Computed values

trigonal TiPt2O6 [P-31m, #162], lattice fixed to that of HfPt2O6 by PBEsol -> computed lowest direct band-gap energy E_dir 0.774 eV